bare (110)-oriented surface of rutile-structured TiO2, surface Ti atom (bonded to 5 O, and to C of the adsorbate; 0.9 Å below the adsorbate-free surface's top heavy atom) beside the adsorbed product of the step AlMe3 → AlMe2* + Me*, adsorbed at an areal density of 0.87/nm² by HSE06 ΔSCF on r²SCAN+rVV10 geometries (remark: its lab check passed, but had no case like this; the product may have lower forms; less sure, as electrons probably drifted into a level that the hole pulls down; less sure for a transition metal in a compound) => Ti 2p3/2 core-level shift with respect to the substrate line -0.56 eV
wz-GaN:Mg,Hf with 16.7% Mg and 16.7% Hf as percentages of all cation sites, (0001)-oriented film at 0% epitaxial strain, biaxial, one Ga32Mg8Hf8N48 special quasirandom structure, uniform switching through the hexagonal layered (h-BN-type) phase by PBEsol (remark: not checked against measurements) => energy barrier for polarization reversal 325.7 meV per formula unit, energy difference between the reversed and initial states at fixed dopant positions -1.2 meV per formula unit, spontaneous polarization Ps (half the switched charge along c) 120.5 μC/cm2
aqueous conversion of [Pt(SO4)2(H2O)2]²⁻ (square planar, singlet, ligand bound by 2 sulfuryl O) to [Pt(SO4)2(H2O)]²⁻ (square planar, singlet, ligand bound by 3 sulfuryl O), balanced by liquid water; ligand, in any protonation state: sulfate by ωB97M-V/SMD//B3LYP-D4 with no outer waters (remark: not checked against measurements) => standard ΔG at 25 °C 6.4 kJ mol⁻¹
reaction Rh(CH2CHCH2)(CO)2* + O* → Rh(CH2CHCH2)(CO)* + CO2* on Rh(111) precovered with 7.9 O per nm², 1.01 nm² surface supercell by rev-vdW-DF2 (remark: this method missed its lab check on clean surfaces' barriers; the layer rearranges into a higher form than its reference, and a lower one may exist; the search may have missed a lower arrangement of the layer; the clean surface's value is doubtful) => coverage-induced shift of the transition-state energy from its clean-surface value, both relative to the gas phase 1.96 eV
MgZnO2(Pmc21):Zr_Mg 12.5%, 2.6×10²¹ cm⁻³, ordered alloy, periodic neutral dopants, undoped r2SCAN lattice parameters, site sym. m, w/o SOC by TASK on r²SCAN geometries (remark: not checked against measurements; the host is distorted throughout the cell; another form is close in energy, and other methods may prefer it; one dopant per cell can't show mixed charge states) => free-carrier-to-dopant ratio n_free/N_dop (carriers in host bands) 0.00
Ag, vanadium–vacancy pair moving on the Ag sublattice, path: the lowest for long-range travel by PBEsol (remark: a rival form or path lies close; this method missed its lab check) => migration volume (positive if pressure raises the barrier) 2.5 Å3, minimum ∂Em/∂ε_biax over orientations, (111) plane, tensile strain positive -31 meV/%, dE_m/dε for in-plane biaxial strain, (111) plane (ε > 0 in tension, max. over orientations) -12 meV/%, lower limit over orientations of the slope of hopping barrier versus tensile strain, uniaxial loading along [100] -63 meV/%, max. dE_m/dε over orientations (uniaxial stress ∥ [100], tensile ε > 0) 27 meV/%
(101) surface of α-cristobalite SiO2 bearing 2.4 trimethylsiloxy and 2.4 OH groups per square nanometer, surface O atom (bonded to H and Si, and to Ti of the adsorbate; 3.3 Å below the adsorbate-free surface's top heavy atom) beside intact adsorbed TiF4, adsorbed at an areal density of 0.61/nm² by PBEsol ΔSCF on r²SCAN+rVV10 geometries (remark: its lab check passed, but had no case like this; one of several forms of this termination) => O 1s BE (vs. E_vac of the adsorbate-free surface, one-point calibration to experiment) 538.74 eV, O 1s core-level shift with respect to the substrate line 1.51 eV
gaseous AlH(NH2), name: amidohydridoaluminium by binary-encounter-Bethe (BEB) theory on G0W0 levels//ωB97X-D3(BJ) (remark: not checked against measurements) => Maxwellian-averaged ionization rate coefficient at an electron temperature of 2 eV 5.1e-16 m³/s, Maxwellian-averaged ionization rate coefficient at an electron temperature of 3 eV 3e-15 m³/s, Maxwellian-averaged ionization rate coefficient at an electron temperature of 5 eV 1.5e-14 m³/s, Maxwellian-averaged ionization rate coefficient at an electron temperature of 10 eV 6.1e-14 m³/s
OH-terminated α-Al2O3(0001) with terminal and bridging OH densities of 5.1 and 5.1 nm⁻², respectively, C atom (bonded to 2 H, O and C) of intact adsorbed EtOH, adsorbed at an areal density of 0.73/nm² by HSE06 ΔSCF on r²SCAN+rVV10 geometries (remark: a bond of the surface opens) => C 1s BE (vs. E_vac of the adsorbate-free surface, one-point calibration to experiment) 293.43 eV
decomposition of HCOOH* to CHOH* + O* over Ru(0001) in the presence of coadsorbed cyclopentadienyl (Cp) at 1.9 nm⁻², 1.59 nm² surface supercell by r²SCAN+rVV10//rev-vdW-DF2 (remark: the same calculation in rev-vdW-DF2 missed its lab check on clean surfaces' barriers; an adsorbed state may be short-lived) => Ea,rev (from separately adsorbed products) 1.42 eV
rearranged form of amorphous InGaZnO4 with OH, then modified (OH replaced by Br: 6.9 per nm²), recoil ejection of ZnBr from the surface, kick along the outward normal to the group ZnBr as a whole with ligands that it shared with its neighbours, which has 2 Zn-O, 1 Zn-Br, 1 Br-In and 1 Br-Zn bonds to the surface and whose Zn lies 1.66 Å below the highest atom, 1.16 nm² cell at 0 K, one trajectory after a recoil of 4.775 eV by r²SCAN molecular dynamics (remark: may be off, as the trajectory didn't conserve energy well; a learned potential made the glass) => emission angle θ with respect to the surface normal as the ZnBr2 comes clear 35 deg, parallel kinetic energy E∥ of ZnBr2 on clearing the surface 0.26 eV, ro-vibrational KE of ZnBr2 upon detachment from the surface 0.51 eV, instantaneous kinetic energy of the substrate atoms as the ZnBr2 breaks clear 0.62 eV, greatest atomic displacement in the substrate at the instant the recoiling ZnBr2 escapes 2.84 Å
diffusion of the interstitial O along the coincidence interface of NiAl(110) with Ru(0001), 8:15 lattice match, 30° rotation, strains of -0.2% and -2.2% in Ru by RPBE (remark: the same calculation in r2SCAN missed its lab check; an idealized interface) => E_segr vs the same defect in bulk NiAl (<0 = bound) -0.63 eV